At the r2SCAN meta-GGA level, a Ga vacancy with added H near the interface of amorphous SiO2 on β-Ga2O3(-201) (2.5 Å inside β-phase Ga2O3 from interface #1) (remark: one site in one model; includes a wider rearrangement of the stack; the same calculation in HSE06 missed its lab check) shows a (+2/+1) charge transition level above the VBM of β-Ga2O3 of 0.42 eV, a (+1/0) charge transition level above the VBM of β-Ga2O3 of 0.55 eV and a (0/-2) charge transition level above the VBM of β-Ga2O3 of 1.30 eV.